Task: estimate the r2SCAN+D3(BJ)-ATM result for arsenic incorporated on the selenium sublattice ($\mathrm{As_{Se}}$) (site 2 of 4) in WMoSSe$_2$Te in P3m1, trigonal (1 in 12).
Answer: calculated electronic gap between occupied and empty levels 0.000 eV

Task: estimate the DFT-PBEsol result for K2CdGeSe4 in I-42m.
Answer: electron effective mass 0.44 m_0

Q: What does DFT-r2SCAN give for Pd8SbP2 in C2/m?
A: The density of states within about 0.4 eV of the Fermi energy is 0.366 states/eV per atom.

Q: What does DFT (LDA) give for the neutral copper interstitial ($\mathrm{Cu_{i}}$) in InAlP$_2$ in Pmm2, orthorhombic (24-atom cell)?
A: The calculated largest spacing between adjacent energy levels near the Fermi level is 0.752 eV and the calculated electronic gap between occupied and empty levels is 0.000 eV.
In experiments on Al0.5In0.5P (alloy, F-43m), the smallest direct gap is 2.61 eV (film, 6e+17 carriers per cm³, p-type cladding layer in laser structure, photoreflectance).

Task: estimate the r2SCAN+SOC result for a neutral copper-on-platinum antisite defect ($\mathrm{Cu_{Pt}}$) in PtCu$_2$Al in I$\bar{4}$m2, tetragonal (32-atom cell).
Answer: density of states within about 0.4 eV of the Fermi energy 0.336 states/eV per atom

Task: estimate the DFT-PBEsol result for La$_2$PtGa in P2$_1$/m, monoclinic.
Answer: density of states within about 0.2 eV of the Fermi energy 0.985 states/eV per atom, isotropic shear modulus μ (Hill approximation) 11.14 GPa, Hill Young's modulus E$_H$ 31.64 GPa, isotropic Poisson ratio (VRH) 0.420, longitudinal sound speed in the polycrystalline material 3.032 km/s and polycrystalline shear wave velocity 1.125 km/s

Q: What does DFT-PBEsol give for a neutral vacancy on the chlorine sublattice ($\mathrm{V_{Cl}}$) (site 2 of 3) in rubidium copper trichloride in C2/c, monoclinic (40-atom cell, from the pure elements) (remark: doubtful)?
A: The formation enthalpy is 0.83 eV.

Task: estimate the DFT-PBEsol result for K$_2$PbSeTe in P2$_1$/m, monoclinic.
Answer: hole effective mass (harmonic mean over directions) 0.619 m_0, isotropic shear modulus μ (Hill approximation) 5.95 GPa, Hill Young's modulus E$_H$ 15.59 GPa, isotropic Poisson ratio (VRH) 0.309 and longitudinal sound speed in the polycrystalline material 2.297 km/s

Q: What does DFT-r2SCAN give for a neutral arsenic interstitial ($\mathrm{As_{i}}$) in La$_2$Ir$_4$InAs$_3$ in P$\bar{4}$m2, tetragonal (30-atom cell)?
A: The maximum atomic displacement in the host lattice is 1.140 Å.

Q: What does PET-OMat-S (machine-learned potential) give for Ti$_3$MnCo$_4$ in Im$\bar{3}$m, cubic?
A: The K$_0$ is 150 GPa.

Q: What does DFT-r2SCAN give for the (11-20) surface of Zr2C in R-3m (8.3 Å film)?
A: The density of states within about 0.2 eV of the Fermi energy is 0.769 states/eV per atom.

Q: What does DFT (LDA) give for a neutral vacancy on the phosphorus sublattice ($\mathrm{V_{P}}$) in Y$_3$PO$_3$ in P$\bar{1}$, triclinic (28-atom cell, from the pure elements) (remark: doubtful: it includes the strain energy of another functional's geometry)?
A: The formation enthalpy is 4.14 eV.

Q: What does MS-B86bl give for Pb substituting for Na in Na2SnF6 in P-31m (1 in 6) (remark: doubtful: it includes the strain energy of another functional's geometry)?
A: The ΔE$_{sub}$ is 4.14 eV.

Q: What does DFT-r2SCAN give for gallium incorporated on the aluminum sublattice ($\mathrm{Ga_{Al}}$) in A15 triniobium aluminide (25% Ga) (remark: doubtful: the cells may differ in a second way, such as a distortion that only some of them made, so their differences needn't come from the stated change)?
A: The density of states within about 0.4 eV of the Fermi energy is 1.193 states/eV per atom.

Task: estimate the PET-OMat-S (machine-learned potential) result for Sc$_3$Rh$_2$PdGa$_3$ in P$\bar{6}$2m, hexagonal (remark: without LO-TO splitting).
Answer: ω$_{max}$(Γ) 231 cm⁻¹

Task: estimate the DFT-r2SCAN result for Pt$_2$AgB(11$\bar{2}$0) in R3m, rhombohedral (7.6 Å film).
Answer: WF 5.07 eV

Task: estimate the PET-OMat-S (machine-learned potential) result for the (10-10) surface of ScS in P63/mmc (6.1 Å film).
Answer: surface energy per unit area 0.79 J/m²

Task: estimate the vdW-DF3-opt2 result for a neutral vacancy on the gold sublattice ($\mathrm{V_{Au}}$) (13-fold site) in Au$_4$CuGa$_2$ in Pbam, orthorhombic (28-atom cell).
Answer: density of states within about 0.4 eV of the Fermi energy 0.319 states/eV per atom

Task: estimate the MGGAC result for nickel oxide in R$\bar{3}$m, rhombohedral.
Answer: highest spin magnetic moment among all atomic sites 1.615 μ_B
As measured, it has an ordered moment of 2 μB (rhombohedral, for Ni, neutron diffraction).

Task: estimate the DFT-r2SCAN result for nitrogen incorporated on the oxygen sublattice ($\mathrm{N_{O}}$) (3-fold site) in CaH$_2$PbO$_2$Br$_2$ in Cm, monoclinic (1 in 8).
Answer: total spin magnetic moment of the cell 1 μ_B

Task: estimate the r2SCAN+rVV10 result for Zr$_3$Ti$_3$CoSe$_2$ in P$\bar{6}$2m, hexagonal.
Answer: density of states within about 0.4 eV of the Fermi energy 0.736 states/eV per atom

Task: estimate the r2SCAN+D3(BJ) result for BeHg$_3$S$_4$(100) in I$\bar{4}$2m, tetragonal (8.4 Å film).
Answer: ionization potential (IP) 6.45 eV

Task: estimate the DFT (LDA) result for a neutral In interstitial in In3Al2N5 in Imm2 (30-atom cell).
Answer: calculated largest spacing between adjacent energy levels near the Fermi level 0.480 eV and calculated electronic gap between occupied and empty levels 0.000 eV
As measured, Al0.40In0.60N (alloy, P63mc) has an optical gap of 2.3 eV (film, 298 K, apparent gap, high residual carrier concentration, optical transmittance).

Q: What does DFT-PBEsol give for Mg$_2$Al$_3$GaTe$_8$ in C2, monoclinic?
A: The formation energy from the elements is -0.50 eV/atom.